DFT results

- magnesia (MgO) in #225, Mg PKA, one 39.1 eV recoil event along [-0.03 0.87 1] in a 184-atom cell at 0 K, 6-fold coordinated by O, launched 41° from the vector to a bonded neighbour, initial line of flight passing 0.2 Å from the Mg atom 3.0 Å ahead: PBEsol on r2SCAN geometries (remark: not checked against measurements) potential energy over the perfect crystal's (at the trajectory's highest frame) 23.36 eV
- amorphous Ta2O5 with 4.7 OH/nm², band of the bend of OH bonded to Ta (mixed with the Ta-O stretch of OH bonded to Ta; the 3rd highest in wavenumber of 3 such; one mode per cell), slab model with a cell area of 1.3 nm²: rev-vdW-DF2 (remark: not checked against measurements; one small patch, and a learned potential made the glass; less sure, as it couples to atoms that were held) infrared intensity (per cell, field normal to the surface) 50 km/mol
- amorphous mixed oxide of indium, gallium and zinc in the atomic proportions 3:2:1, O atom (bonded to 2 In, 1 Ga and 1 Zn; 2.83 Å from the defect) at an O vacancy holding two H (charge +2; as one H on metal and a hydroxyl; the missing O was bonded to 2 In and 1 Zn; nearest metals In at 1.9 Å, Zn at 2.3 Å, In at 2.6 Å, Ga at 2.9 Å and Ga at 3.3 Å): r2SCAN meta-GGA (remark: not checked against measurements; a learned potential made the glass; without the cell's charged background, about 0.2 eV higher per unit of positive charge; with the core hole its sign may differ) initial-state O 1s binding-energy shift (relative to its element's mean in the defect-free film) 0.91 eV, initial-state O 1s binding-energy shift (relative to the same atom without the defect) -0.06 eV
- unsupported 6-cation-layer HfO2 (110) slab cleaved from the tetragonal P42/nmc phase, Miller indices referred to a 3.6 × 3.6 × 5.2 Å cell, NH substituted for O, 1 per 26 Å² surface cell on each side: one-shot HSE06 on r2SCAN+rVV10 orbitals and geometries (remark: not checked against measurements; the film left that phase as it relaxed, and what it became depends on the search; sensitive to the arrangement of H; the k-mesh can miss a band edge) ionisation energy (mean of both faces) 6.32 eV, electron affinity (mean of both faces) 1.91 eV, theoretical band gap (counting any surface states) 4.42 eV
- the gas-phase dissociative electron attachment e⁻ + GeCl2(NCMe) → GeCl(NCMe)⁻ (as loosely held pieces) + Cl, NCMe: acetonitrile: B2GP-PLYP-D3(BJ)//ωB97X-D3(BJ) (remark: not checked against measurements) thermochemical threshold energy at 0 K 2.80 eV
- aqueous [Cu(C6H5O7)(H2O)3]⁻, octahedral, doublet, ligand bound by 1 alcohol OH and 2 carboxyl O, protonated at coordinated alcohol O; ligand, in any protonation state: citrate: ωB97M-V/SMD//B3LYP-D4 with no outer waters Wiberg bond order from Cu to the ligand's carboxyl O 0.23, Wiberg bond order from Cu to the ligand's alcohol OH 0.06, lowest Wiberg bond order from Cu to water 0.06, highest Wiberg bond order from Cu to water 0.15
- the gas-phase ion-pair formation e⁻ + SbCl2 → SbCl⁺ + Cl⁻ + e⁻: PBE0-D3(BJ)//ωB97X-D3(BJ) (remark: not checked against measurements) thermochemical threshold energy at 0 K 8.14 eV
- hydrogen-free a-SiOC containing 9 at.% carbon (Si42C10O64 cell), reaction Si-O + HCl → Si-Cl + H-O of one molecule with one Si-O bond, attack at the Si of one SiO4 unit, 1.63 Å bond taken as typical, leaving O shared by 2 Si with a bridging angle of 134°: PBE0-D3(BJ) on r2SCAN+rVV10 geometries (remark: the glass is a bond-switching model; the attacked bond doesn't fully break) theoretical gap of the cell at Γ (at the transition state) 6.79 eV, theoretical gap of the cell at Γ (in the product) 7.22 eV
- gaseous ZrF4(thf), name: tetrafluoro(tetrahydrofuran)zirconium: binary-encounter-Bethe (BEB) theory on Hartree-Fock orbitals with an ωB97M-V threshold (remark: not checked against measurements; Hartree-Fock's electronic state may differ from DFT's) electron-impact ionization rate coefficient (Maxwellian electrons, kT = 2 eV) 8.4e-17 m³/s, electron-impact ionization rate coefficient (Maxwellian electrons, kT = 3 eV) 1.1e-15 m³/s, electron-impact ionization rate coefficient (Maxwellian electrons, kT = 5 eV) 1.1e-14 m³/s, electron-impact ionization rate coefficient (Maxwellian electrons, kT = 10 eV) 7.8e-14 m³/s
- non-resonant production of the fragment ion pair Si⁺ + SiH3⁻ by electron impact on gaseous Si(SiH3): CCSD(T)//ωB97X-D3(BJ) (remark: not checked against measurements) thermochemical threshold energy at 0 K 9.21 eV
- HfF⁻ + NH3 dissociation channel of gas-phase HfF(NH3)⁻: ωB97M-V//ωB97X-D3(BJ) (remark: not checked against measurements; a ground state's spin is unsure; more diffuse functions might bind the anion more) dissociation energy at 0 K 0.88 eV
- interstitial H in amorphous In-Ga oxide (In:Ga = 2:1), mean over sites: HISS (remark: a learned potential made the glass; not checked against measurements; in r2SCAN it would probably ionise first at some sites) lowest single-hop barrier (charge -1, H moves among the metals) 0.85 eV
- aqueous-phase reaction of HF plus H3O⁺ with the tin silicate model cluster Sn(OH)3–OSi(OH)3 that breaks the Sn–O bond, 3 additional explicit water molecules, 1 M preassociated etchant, incoming ligand binds to the metal first: ωB97M-V/C-PCM//B3LYP-D4 (remark: this method missed its lab check; the change with temperature is unreliable; the metal has fewer neighbors than in many solids, so may react far more easily than its film; the metal may hold too few waters; ωB97M-V's barriers on metals are below measured ones; forms with a further bridge, which can be much lower, were left out) log10 of the Eyring rate per bond in s⁻¹ (80 °C, 1 mol/L of preassociated etchant) -0.7
- gaseous RuO2Br, name: bromodioxoruthenium: ωB97M-V//ωB97X-D3(BJ) (remark: not checked against measurements) vertical ionization energy 10.41 eV, vertical electron affinity 3.26 eV, adiabatic electron affinity 3.52 eV, anion vertical detachment energy 3.68 eV
- scandium-doped wurtzite AlN (12.5% of cation sites), fully relaxed Al42Sc6N48 supercell, one special quasi-random structure: r2SCAN+rVV10 mean Bader charge of Al 2.50 e, mean Bader charge of Sc 1.89 e, mean Bader charge of N -2.42 e
- zinc-blende GeSi in #216, Be substitutional on Ge: DD-RSH-CAM (remark: a further charge may be stable) highest stable charge 0.00 e, lowest stable charge -2 e